Computed values

r2SCAN gives CdPrCsS₃ (Cmcm) (remark: 4f moments left out) a magnetic moment of 0.0 μB per atom.
r2SCAN gives ScGeTe (P4/nmm) a magnetic moment of 0.0 μB per atom.
r2SCAN predicts that Be₄NbSc₃Si₄ (P3̄m1) has a magnetic moment of 0.0 μB per atom.
r2SCAN gives Tl2Ta2SiBAsO12 (P212121) a magnetic moment of 0.0 μB per atom.